DFT results

With HSE06, we obtain for C on N's site next to Mg on B's site in BN [F-43m] (charge -1, spin 1/2, about C3v symmetry, nucleus: N with 4 B at 1.54 to 1.58 Å, 2.33 Å from the atom with the most spin, mean of 3 alike) a smallest-magnitude principal value of the ¹⁴N hyperfine tensor of 13.1 MHz, a nitrogen-14 hyperfine interaction tensor eigenvalue with the middle absolute value of 13.1 MHz, a ¹⁴N hyperfine A-tensor eigenvalue with the largest absolute value of 22.4 MHz and a core contribution to A_iso(¹⁴N) of -2.66 MHz. With r²SCAN + one-dimensional multiphonon theory with HSE06 coupling, we obtain for the (H_i + Ge_Si) complex in β-silicon nitride (total spin moment of 1 μB in the 0 charge state and 0 μB in the -1 charge state) (remark: it has rearranged away from the named sites; one charge is never the lowest (negative U); other routes probably dominate; such values missed their lab check badly, and real capture can be far faster) a hole trapping cross-section at 300 K, direct multiphonon mechanism, trap charge -1 before capture of 1.7e-15 cm².